Compound, Space group, Case, Theory, Remark, Result
4H-SiC (P63mc) with As on 2.08% of the C sites (1.0×10²¹ cm⁻³), -, "periodic array of neutral dopants, site beside 4 Si (hexagonal), at the undoped r2SCAN lattice, site symmetry 3m, no spin-orbit coupling", r2SCAN, "not checked against measurements; another form is close in energy, and other methods may prefer it", "band velocity relative to the undoped band's (corrected for the array's band folding, at the Fermi surface) 0.97; spectral weight kept by the unfolded band (at the Fermi surface) 96 %; share of the band on As (at the Fermi surface) 2.3 %; share of the band on the replaced atom before doping (at the Fermi surface) 0.4 %"
clean Ag(111), -, "ordered monolayer of the phosphonic acid C10H6F17O3P (R-PO(OH)2 → RPO3H* + ½ H2, R = 1H,1H,2H,2H-perfluorodecyl), packing density 2.78 molecules/nm², 1 per supercell", rev-vdW-DF2, this kind of calculation missed its lab check, "monolayer thickness (from the uncoated surface's top atom to the molecules', not counting H) 13.0 Å"
atomic C adlayer on Si-terminated tetragonal WSi₂(112), -, slab area 1.24 × 10⁻¹⁴ cm² per cell, rev-vdW-DF2, not checked against measurements; the surface itself rearranges; lies above a mixture of thinner and denser layers in rev-vdW-DF2, "mean formation energy per adsorbate (4.8 per nm², against CH4(g) and H2(g)) 2.21 eV; mean formation energy per adsorbate (7.2 per nm², against CH4(g) and H2(g)) 2.24 eV"
zinc-blende SiGe, -, "substitutional Fe impurity at the Si site (Fe_Si), alloy with ordered site occupancy, spin-only moment 4 μ_B at charge state 0, 5 μ_B at charge state -1", r2SCAN, the spin is unsure; depends on the cell's size; such values missed their lab check, "relaxation energy (charge 0, from the geometry of charge -1) 0.02 eV; Huang Rhys factor (charge 0, from the geometry of charge -1) 1.2; effective phonon energy (charge 0, along the 0/-1 configuration coordinate) 18 meV; relaxation energy (charge -1, from the geometry of charge 0) 0.03 eV; Huang Rhys factor (charge -1, from the geometry of charge 0) 1.5; effective phonon energy (charge -1, along the 0/-1 configuration coordinate) 19 meV"
reaction H₂O₂ + SiCl(SiH₃)₃ → HCl + Si(OOH)(SiH₃)₃ in aqueous solution, -, "1 molar in pure water, molecules treated as undissociated, explicit solvent omitted", r2SCAN-D4/SMD//B3LYP-D4, checked against only a few measurements, Gibbs energy of reaction at 25 °C 31.9 kJ/mol
wurtzite-structure GaN with 45.8% of its cation sites occupied by Sc, -, "stress-free, Ga₂₆Sc₂₂N₄₈ SQS supercell, one configuration", r2SCAN+rVV10, -, lattice constant a 3.353 Å; lattice constant c 5.161 Å
asymmetric 61.9° grain boundary (1 -5 5)/(-7 -1 1) (Σ17) in fluorite NiSi2, -, -, LAK + Landauer transport, the same calculation in r2SCAN missed its lab check on pure metals' clean boundaries, specific resistance 4.23 fΩ m²; mean electron reflection probability (incident from the (1 -5 5) grain) 69.3 %; mean electron reflection probability (incident from the (-7 -1 1) grain) 67.8 %; Landauer conductance per area 0.1619 ×10¹⁵ S/m²
amorphous In-Ga-Zn oxide (In:Ga:Zn = 1:1:4), -, "In atom (bonded to 5 O at 1.99 to 2.41 Å), defect-free, quenched sample 3", LAK on r2SCAN geometries, "such values missed their lab check, which had only other elements; a learned potential made the glass; the sign means little, as η is near 1", quadrupole coupling C_Q of ¹¹⁵In 326 MHz
gas-phase dissociation Ti(NH2)2(NMe2)2 → Ti(NH2)2(NMe2) + NMe2, -, -, PBE0-D3(BJ)//ωB97X-D3(BJ), not checked against measurements, bond dissociation energy at 0 K 3.10 eV
HfO2 on In-terminated InP(001), -, model's 20 Hf atoms bonded to six O in the amorphous HfO2 in a stack, PBEsol on HSE06 geometries, atoms' shifts narrowly missed their lab check; one small model of the interface; the frozen core made Hf's shifts 21% too large in test molecules, mean initial-state Hf 4f binding-energy shift (relative to the mean line inside the amorphous HfO2) -0.13 eV; lowest initial-state Hf 4f binding-energy shift (relative to the mean line inside the amorphous HfO2) -0.78 eV; highest initial-state Hf 4f binding-energy shift (relative to the mean line inside the amorphous HfO2) 0.70 eV
amorphous InGaZnO4, -, "O atom (neighbours Ga at 1.96 Å (which has 3 O), Ga at 2.00 Å (5 O), Zn at 2.04 Å (4 O), In at 2.30 Å (5 O); 2.87 Å from the defect) at an O vacancy (charge +1; the missing O was bonded to 1 In, 2 Ga and 1 Zn; nearest metals Ga at 2.0 Å, In at 2.4 Å, Ga at 2.5 Å, Ga at 2.8 Å and Zn at 2.9 Å)", r2SCAN, not checked against measurements; a learned potential made the glass; it may ionize in a larger cell; this form is never the stable one in HSE06, isotropic ¹⁷O hyperfine coupling -96.0 MHz; principal ¹⁷O hyperfine value (smallest in size) -86.0 MHz; principal ¹⁷O hyperfine value (middle in size) -87.0 MHz; principal ¹⁷O hyperfine value (largest in size) -114 MHz
the aqueous reaction H2O2 + Ge(OH)(GeH3)3 → H2O + Ge(OOH)(GeH3)3, -, "undissociated molecules at 1 mol/L in pure water, no explicit solvent", ωB97M-V/SMD//B3LYP-D4, checked against only a few measurements, Gibbs energy of reaction at 25 °C 1.9 kJ/mol; electronic energy of reaction -10.2 kJ/mol
α-quartz silicon dioxide, -, "Mg–Sn complex (Mg_Si–Sn_Si), spin state with total moment 1 μB for defect charge -1 and 0 μB for defect charge -2, metastable form of the defect at charge -2", HSE06, -, mass-weighted displacement ΔQ between the charge states (-1/-2) 4.59 amu^½ Å; largest displacement of an atom between the charge states (-1/-2) 0.43 Å
gas-phase dissociative electron attachment e⁻ + MoO2Cl(NEtMe) → MoO2Cl⁻ + NEtMe, -, -, ωB97M-V//ωB97X-D3(BJ), not checked against measurements; a ground state's spin is unsure, thermochemical threshold energy at 0 K 0.97 eV
monoclinic hafnium dioxide, P2₁/c, "Al–vacancy complex (Al_Hf–Vac_O), +1 charge state, on the oxygen site with 3 hafnium neighbors between 2.04 and 2.14 Å", r2SCAN, -, Bader charge of O (one atom 1.8 Å from the defect's centre) -1.40 e; Bader charge of O (one atom 2.0 Å from the defect's centre) -1.41 e; Bader charge of O (one atom 2.2 Å from the defect's centre) -1.35 e; Bader charge of O (one atom 2.4 Å from the defect's centre) -1.43 e; Bader charge of O (one atom 2.5 Å from the defect's centre) -1.43 e; Bader charge of O (one atom 3.1 Å from the defect's centre) -1.44 e
a-InZnO (In:Zn = 1:1), -, "O atom (bonded to 2 In and 2 Zn at 2.03 to 2.22 Å), pristine, quenched model 4", r2SCAN with semicore states, such values missed their lab check; a learned potential made the glass, quadrupole coupling C_Q of ¹⁷O 1.86 MHz
La₄C₂Cl₅, Immm, "r2SCAN-relaxed structure, a < b < c", r2SCAN + SOC + Boltzmann transport with a constant mean free path, "not checked against measurements; without dispersion, so weakly bound layers or chains may lie too far apart", "transverse orbital magnetoresistance Δρ/ρ (averaged over three axes, with field times mean free path at 100 T nm) 0.95 %; transverse orbital magnetoresistance Δρ/ρ (averaged over three axes, with field times mean free path at 1000 T nm) 54 %; longitudinal orbital magnetoresistance Δρ/ρ (averaged over three axes, with field times mean free path at 100 T nm) 0.54 %; longitudinal orbital magnetoresistance Δρ/ρ (averaged over three axes, with field times mean free path at 1000 T nm) 9.8 %"
clean Cu(111) vs. amorphous HfO₂ with 6.7 OH/nm², -, "initial uptake of HfI4 after the inhibitor (dimethylamino)trimethylsilane (100 Pa; a layer with a one-molecule gap in each cell wherever it stays), under 10 Pa of precursor", transition-state theory on rev-vdW-DF2//r2SCAN+rVV10 (no better than guessing on published processes), "this method missed its lab check on sticking probabilities; first steps on ideal surfaces, not a film's selectivity; one patch of a glass that a learned potential made; this approach missed its lab check on selectivity; uptake on Cu(111) may be too high; uptake on HfO2 is rough", log10 of the uptake rate on Cu(111) over that on HfO2 (150 °C) 3.1; log10 of the uptake rate on Cu(111) over that on HfO2 (250 °C) 3.6
Pd₃Bi₂Se₂, C2/m, "DFT structure at the r2SCAN level, a axis longest and c shortest", LAK + Boltzmann transport with a constant mean free path, not checked against measurements, "transverse orbital magnetoresistance Δρ/ρ (averaged over three axes, with field times mean free path at 100 T nm) 1.5 %; transverse orbital magnetoresistance Δρ/ρ (averaged over three axes, with field times mean free path at 1000 T nm) 45 %; longitudinal orbital magnetoresistance Δρ/ρ (averaged over three axes, with field times mean free path at 100 T nm) 0.78 %; longitudinal orbital magnetoresistance Δρ/ρ (averaged over three axes, with field times mean free path at 1000 T nm) 18 %"
intermediate on the gas-phase potential energy surface for PtCl₂(CO)₂ + SiH₄ → Pt(SiH₃)Cl(CO)₂ + HCl, -, "S = 0, its only reacting bonds being the original Pt–Cl and the newly formed Pt–Si", ωB97M-V//ωB97X-D3(BJ), not checked against measurements, enthalpy at 298 K relative to the separated reactants 25.6 kJ/mol
reaction Mo(CH2CHCH2)Cp(CO)2* + H* → MoCp(CO)2* + CH3CHCH2* on Mo(110), -, -, harmonic transition-state theory on optB88-vdW//rev-vdW-DF2, "the same calculation in rev-vdW-DF2 missed its lab check on barriers; only an estimate, as no saddle converged", "log10 of the forward rate constant in s⁻¹ (200 °C, per site at unit coverages) -2.7; log10 of the forward rate constant in s⁻¹ (300 °C, per site at unit coverages) 0.4; log10 of the forward rate constant in s⁻¹ (400 °C, per site at unit coverages) 2.5; log10 of the backward rate constant in s⁻¹ (300 °C, per site at unit coverages) -6.2"
wurtzite AlN with a nitrogen vacancy at a 180° domain wall on the (213̄0) plane, -, "stepped IDB* (a kink each 2½ cells), propagating through movement of those kinks, net defect charge +3, one defect in each 123 Å² of wall", r2SCAN on r2SCAN+rVV10 geometries, "not checked against measurements; uncorrected for its images' field, which can attract the wall", barrier for the wall to step through the defect (easier direction) 0.294 eV; barrier for the wall to step through the defect (harder direction) 0.296 eV; highest overall climb for the wall to pass the defect (easier direction) 2.020 eV; highest overall climb for the wall to pass the defect (harder direction) 2.414 eV
"TaSi₂(101̄2), Si-terminated: cyclo[CCCHCHCH]* → CCHCHCHC*", -, -, r2SCAN+rVV10//rev-vdW-DF2, not checked against measurements; the surface itself rearranges, reaction energy (each species adsorbed separately) 0.10 eV
hexagonal indium(III) nitride, -, Ni interstitial (Niᵢ), r2SCAN with HSE06 band edges, a lower state may be missing; a further charge may be stable; this method missed its lab check, highest stable charge 2 e; lowest stable charge 1 e